At the DD-PBE0 on HSE06 geometries level, manganese incorporated on the silicon sublattice in β-silicon carbide (3C polytype, charge -1, spin 2, about Cs symmetry, nucleus: Si with 4 C at 1.86 to 1.90 Å, 3.07 Å from the atom with the most spin, mean of 4 alike, the lower in isotropic coupling's size of 2 such) (remark: the isotropic part lacks core polarization) shows a ²⁹Si isotropic hyperfine coupling constant of -7.57 MHz and an A_dip(²⁹Si) (A∥ = A_iso + 2A_dip) of -0.56 MHz.
At the r2SCAN meta-GGA level, Cu on Y's site in cubic Y2O3 [Ia-3] (on the Y site with 6 O neighbours at a mean 2.28 Å, net spin 2 μB at charge 0 and 1 μB at charge -1, in a metastable form at charge -1) shows a ΔQ (0/-1) of 3.05 amu^½ Å and a max. atomic displacement, 0/-1 of 0.40 Å.
At the r²SCAN+rVV10//rev-vdW-DF2 level, the reaction SiH3N(CH3)2* → N(CH3)2* + SiH3* on Si-terminated tetragonal MoSi2(112) precovered with 8.1 Cl per nm² (1.24 nm² cell) (remark: the same calculation in rev-vdW-DF2 missed its lab check on clean surfaces' barriers; the layer has a lower arrangement that the search missed; the surface itself rearranges; the layer rearranges into a higher form than its reference, and a lower one may exist; may include a further rebuilding of the surface; it binds differently on the clean surface) shows a difference in gas-referenced transition-state energy between the covered and clean surfaces (covered − clean) of 3.80 eV.
According to r2SCAN meta-GGA, indium oxide [#206] (bixbyite, sheared along [11-1] on (011) planes, other stresses held at zero) has an energy increase ΔE relative to the unsheared crystal at 21% shear strain of 109.4 meV per atom, an energy increase ΔE relative to the unsheared crystal at 24.5% shear strain of 144.7 meV per atom and an energy increase ΔE relative to the unsheared crystal at 28% shear strain of 180.3 meV per atom.
According to RPBE//rev-vdW-DF2, the reaction Al(C2H5)2(Cp)* → Al(C2H5)2* + (Cp)* on Al-terminated NiAl(100) (remark: no saddle was found on the path) has a barrier along the proposed path, relative to the gas-phase reactant of -1.07 eV.
At the r²SCAN+rVV10 level, the reaction O-H* + GeF4 → O-GeF3* + HF (first ligand exchange) on α-Al2O3(0001) hydroxylated to 15.3 bridging OH/nm² (simulation cell of area 1.37 nm²) shows a length of the newly formed Ge–O bond in the product of 1.70 Å.
According to r²SCAN+rVV10, restructured a-HfO2 with F after adsorption of 6.7 HF molecules per nm² (cell area 1.20 nm²) (remark: a rebuilt layer, which a real surface needn't reach; from a provisional projection; one patch of a glass that a learned potential made) has an avg. ICOHP of intact Hf–F/Hf–O back bonds, before modification, surface Hf binding 1 added F of -4.98 eV.
At the rev-vdW-DF2//r²SCAN+rVV10 level, the removal of one surface atom as GeCl3(g) on Ge(111), with one Cl on each top Ge atom, after adsorbing 3.2 Cl per nm² (1.25 nm² cell) (remark: not checked against measurements; a rebuilt layer, which a real surface needn't reach; an upper bound) shows a lowest-energy removal cost among the sites examined, any ligands taken off the surface of 1.85 eV.
At the r²SCAN on HSE06 geometries level, palladium incorporated on the aluminum sublattice in wurtzite aluminum nitride [#186] (charge +1, spin 1, about C3v symmetry, nucleus: N with 4 Al at 1.87 to 1.90 Å, 4.79 Å from the atom with the most spin, mean of 6 alike) (remark: in a test radical the isotropic part was over 25% off the all-electron value) shows a ¹⁴N Fermi contact hyperfine constant of 1.48 MHz and a ¹⁴N dipolar HFCC A_dip (A∥ = A_iso + 2A_dip) of 0.67 MHz.
At the r²SCAN+rVV10 level, the etch step (*O)SiF3 + CF3(g) → *OCF3 + SiF3(g) (CF3• breaking the last Si-O back bond, from the O side; once the site has reacted with 2 HF) on a-SiO2 with 4.1 F/nm² (Si site, starting bonds (Å): F 1.56, F 1.57, F 1.57, O 1.60, cell 1.45 nm²) (remark: not checked against measurements; one patch of a glass that a learned potential made; one site of one small amorphous model; the surface is metastable, as it has a lower form) shows a reactant adsorption energy before reaction (negative means binding) of -0.28 eV and an E_rxn, isolated reactants to isolated products of 1.38 eV.
At the LAK on r²SCAN geometries level, a Ga atom (neighbours O at 1.82, 1.84 and 1.96 Å; nearest metal Zn at 2.72 Å; 1.62 Å from the defect) with the most spin in its sphere at an O vacancy with one H 2.3 Å away (charge 0; as H on metal; the missing O was bonded to 1 Ga and 2 Zn; the metals nearest to the vacant site are Ga at 1.6 Å, Zn at 2.0 Å, Zn at 2.7 Å, Ga at 3.0 Å and Ga at 3.7 Å) in amorphous InGaZnO4 of low density (5.53 g/cm³) (remark: not checked against measurements; a learned potential made the glass; the structure isn't a minimum in HSE06; it may ionize in a larger cell; the isotropic part lacks core polarization; this form is never the stable one in HSE06) shows an a_iso for ⁶⁹Ga of 2540 MHz, a smallest-magnitude principal component of the ⁶⁹Ga HFC tensor of 2466 MHz, a principal ⁶⁹Ga hyperfine coupling constant of intermediate magnitude of 2467 MHz and a principal ⁶⁹Ga hyperfine coupling constant of largest magnitude of 2685 MHz.
At the r²SCAN+rVV10 level, the band of the C-H stretch of CH bonded to three C (16 modes per cell) on diamond C(111):H surface (one H per top-layer C) (simulation cell of 0.9 nm²) (remark: not checked against measurements) shows an infrared intensity I_⊥ (per cell, field perpendicular to the surface plane) of 240 km/mol.
According to r²SCAN+rVV10, the etch step (*Si)(*SiH)2Si• + CH2F2(g) → (*Si)(*SiH)2SiF + CH2F(g) (the dangling bond taking F from CH2F2) on Si(110), with one H on each top Si atom (1.25 nm² cell) has a Δμ_⊥ per cell (initial surface → TS, outward positive) of 0.24 e Å, a Hirshfeld atomic charge q(Si) of the reacting atom at the TS of 0.08 e, a Hirshfeld atomic charge q(C) of the reacting atom at the TS of 0.12 e, a Hirshfeld atomic charge q(F) of the reacting atom at the TS of -0.14 e and a dipole moment change Δμ_z per cell (z pointing out of the surface, after minus before the step, any volatile product removed) of -0.09 e Å.
According to PBEsol ΔSCF on r²SCAN+rVV10 geometries, an O atom (in C2H3O2; bonded to C, and to La of the surface; accepting an H bond from O; one of 2 alike) of reacted acetic acid (split into C2H3O2 (on La) and H (on O)) on hydroxyl-terminated hexagonal La2O3(0001) with a surface OH density of 10.0 nm⁻² (θ = 0.83 nm⁻²) (remark: its lab check passed, but had no case like this; one of several forms of this termination; the surface is metastable, as it has a lower form; the substrate's O line converged slowly; other products may be lower; a little less sure, as it converged slowly) has a binding energy offset of the oxygen 1s photoemission peak from the substrate's own peak of 3.09 eV.
At the rev-vdW-DF2 level, AlCl3* on Al/Ir-terminated IrAl(110) precovered with 2.9 CH2CHCH2/nm² (A = 1.02 nm²) shows a d_min(Al–Ir), adsorbate Al to surface Ir of 2.45 Å, a d_min(Cl–Ir), adsorbate Cl to surface Ir of 2.54 Å and a longest intra-adsorbate Al-Cl bond length of 2.32 Å.
At the r²SCAN+rVV10 level, the reaction Br(g) → Br(surface) on initially bare Mo(100), after adsorbing 10.1 Br per nm² (0.79 nm² cell) (remark: this method missed its lab check; r2SCAN+rVV10's magnetism here may be an artefact) shows a cumulative average reaction energy up to this coverage, starting from zero of -3.82 eV.
According to optB88-vdW//rev-vdW-DF2, cyclo-[C(CH)CCCHCH] on Al-terminated Ni2Al3(10-11) (remark: the same calculation in rev-vdW-DF2 missed its lab check) has a reaction energy of formation from gaseous CH4 and gaseous H2 of 6.49 eV.
According to ωB97M-V//ωB97X-D3(BJ), the gas-phase dissociation YCp2Br⁻ → YCpBr⁻ + Cp (remark: not checked against measurements) has a dissociation energy (T = 0 K) of 4.25 eV.
At the r²SCAN+rVV10 level, (Ca, Ta) co-doped monoclinic HfO2 (P21/c) with 3.12% Ca and 6.25% Ta on the cation sites (zero pressure, one Hf29Ta2CaO64 SQS) shows an effective coordination number (ECN) of Ta of 6.7, a mean Ta bond length of 2.046 Å, an effective coordination number (ECN) of Hf of 6.7, a mean Hf bond length of 2.125 Å, an effective coordination number (ECN) of Ca of 6.8 and a mean Ca bond length of 2.282 Å.
According to r²SCAN+rVV10, an O dangling bond (backed by three Hf) with added H near the interface of amorphous HfO2 on monolayer WS2 (1.5 angstroms inside the HfO2 (amorphous) from interface 2) (remark: one site in one model; a lower structure may be missing; not checked against measurements) has a binding energy with respect to atomic H (positive = exothermic binding), q = 0 → 0 of 4.82 eV, a binding energy relative to a free H atom, positive if bound, Fermi level at the valence-band top of 1L WS2 of 4.57 eV, a H binding energy vs. the free atom, positive when bound, E_F at the 1L-WS2 mid-gap of 3.71 eV and an E_b relative to an isolated H atom (positive if bound), E_F at the conduction-band minimum of monolayer WS2 of 2.86 eV.
At the ωB97X-D3(BJ) level, gaseous PCl2(hmds)⁻ (doublet, anion of: (bis(trimethylsilyl)amino)dichlorophosphine) shows a shortest centre–ligand P–Cl bond distance of 2.428 Å, a largest P–Cl separation between centre and ligand of 2.440 Å, a P–N interatomic distance of 1.692 Å, a Cl-P-Cl bond angle of 174 ° and a Cl–P–N angle of 93 °.
At the optB86b-vdW on r²SCAN geometries level, tin diffusion via vacancies in AlNTi2 [#194] (substitutional on the Al site, paired with V_Al) (remark: the same calculation in r2SCAN missed its lab check; diffusion in real samples may be far faster) shows an activation energy for diffusion including the vacancy formation energy relative to bulk aluminum of 3.59 eV.
According to rev-vdW-DF2, an ordered monolayer of the carboxylic acid C9H18O2 (R-COOH → RCOO* + ½ H2, R = octyl) on bare β-Mo2N(001) (3.69 molecules per nm², 2 per cell) (remark: this kind of calculation missed its lab check; r2SCAN+rVV10's magnetism here may be an artefact; such tilts were far too large) has a tail tilt ⟨θ⟩ from the surface normal of 47.5 °.
According to r²SCAN+rVV10, a dangling bond on twofold Al-coordinated O with H added near the interface between amorphous Al2O3 and a MoS2 monolayer (1.3 angstroms inside the Al2O3 (amorphous) from interface 1) (remark: one site in one model; a lower structure may be missing; not checked against measurements) has a binding energy with respect to atomic H (positive = exothermic binding), q = 0 → 0 of 4.94 eV.